Calculated properties

HSE06+D3(BJ) gives a neutral iodine vacancy defect (site 3 of 3) in BrI3Mg2 (space group Pm, No. 6) (24-atom supercell, referenced to the pure elements) (remark: doubtful: it includes the strain energy of another functional's geometry) an energy of formation of 4.2 eV.
HSE06 hybrid DFT gives a neutral ruthenium vacancy defect in NiRu2Y3 (space group P4/mmm, No. 123) (24-atom supercell) a density of states within about 0.4 eV of the Fermi energy of 0.372 states/eV per atom.
r2SCAN meta-GGA gives Al3Fe4Ta (space group P4/mmm, No. 123) a magnetic moment per atom of 0.5 μB per atom.
DFT (PBEsol) gives the (001) surface of Ba2CaSr6 (space group C2/m, No. 12) (slab thickness = 11.9 Å) a surface energy γ of 0.5 J m⁻².
r2SCAN+D3(BJ) gives S4Sn3Te2 (space group C2/m, No. 12) a density of states within about 0.4 eV of the Fermi energy of 0.126 states/eV per atom and a Γ-point frequency of the computational cell's topmost phonon branch of 309.4 cm⁻¹.
DFT (PBEsol) predicts that N substituting for O (4-fold site) in NiCu3O6 (space group Cmmm) (1 in 18) (remark: doubtful) has a substitutional energy of 2.6 eV.
PBEsol+DMFT gives a neutral selenium vacancy defect (site 2 of 2) in Mo4SSe2Te5 (space group P3m1, No. 156) (36-atom supercell) a maximum PM-phase persistent d-shell moment of 0.278 μ_B and a max. instantaneous d moment of 1.842 μ_B.
DFT (PBEsol) gives MgCu3S2Te2 (space group C2) a density of 5.224 g/cc, an average nearest-neighbour interatomic distance of 2.326 Å, an a-axis length of 10.82 Å, a b-axis length of 6.261 Å, a cell parameter along the c axis of 5.309 Å and a cell angle beta (conventional cell) of 109.2 deg.